DFT results

Rb1 S4 Y3 (R3̄m, no. 166); r2SCAN; total magnetic moment per atom: 0.00 μB per atom
S4 Sn3 Sr1 (Pm, no. 6); HSE06; total magnetic moment per atom: 0.00 μB per atom
MoAl4 (Cmmm); r2SCAN (remark: the magnetic order is undecided); total magnetic moment per atom: 0.16 μB per atom
Au1 Sb1 Tl1 (Pna2₁, no. 33); r2SCAN; total magnetic moment per atom: 0.00 μB per atom
Ge2 Te3 (P3̄m1, no. 164); optB86b-vdW; total magnetic moment per atom: 0.00 μB per atom
Ca1 O4 Sr3 (Pm3̄m, no. 221); r²SCAN+rVV10; total magnetic moment per atom: 0.00 μB per atom
Hg4 S2 Se1 Te1 (I4̄2m, no. 121); r²SCAN+rVV10; total magnetic moment per atom: 0.00 μB per atom
LiTaNb2 (Cmmm); r2SCAN; total magnetic moment per atom: 0.00 μB per atom
Mg4 S5 Zn1 (R3m, no. 160); r2SCAN; total magnetic moment per atom: 0.00 μB per atom
Ag1 Hg1 S1 (C2/m, no. 12); r2SCAN; total magnetic moment per atom: 0.00 μB per atom
Hg1 Li1 O4 V1 (Cmcm, no. 63); r²SCAN+rVV10; total magnetic moment per atom: 0.00 μB per atom
Mg1 O6 V2 (P1̄, no. 2); r²SCAN+U; total magnetic moment per atom: 0.00 μB per atom
Ni2 Sc3 Zn3 (Cmcm, no. 63); r2SCAN; total magnetic moment per atom: 0.00 μB per atom
MgCdSi2As4 (I-4); r2SCAN; total magnetic moment per atom: 0.00 μB per atom
Al10 Nd1 Rh2 (Cmcm, no. 63); r2SCAN (remark: 4f moments left out); total magnetic moment per atom: 0.00 μB per atom
Sb4 Ta5 (I4/m, no. 87); r²SCAN+rVV10; total magnetic moment per atom: 0.00 μB per atom
Ni4O(PO4)2 (P21/c); r²SCAN+U (remark: the magnetic order is undecided); total magnetic moment per atom: 0.27 μB per atom
Ni1 Sr2 (Pnma, no. 62); r²SCAN+rVV10 (remark: the magnetic order is undecided); total magnetic moment per atom: 0.00 μB per atom
Nd1 P3 Zn3 (P6₃/mmc, no. 194); HSE06 (remark: 4f moments left out); total magnetic moment per atom: 0.00 μB per atom
Al1 Cd1 Ga1 S4 (I4̄, no. 82); HSE06; total magnetic moment per atom: 0.00 μB per atom
Cd2SbAs2I (C2/c); r²SCAN+rVV10; total magnetic moment per atom: 0.00 μB per atom
hcp Li (P6₃/mmc, no. 194); r2SCAN; total magnetic moment per atom: 0.00 μB per atom
Cu3 O14 P4 Zn1 (P1, no. 1); r²SCAN+U (remark: the magnetic order is undecided); total magnetic moment per atom: 0.05 μB per atom
Nb2 Pd1 S5 (C2/m, no. 12); r2SCAN; total magnetic moment per atom: 0.00 μB per atom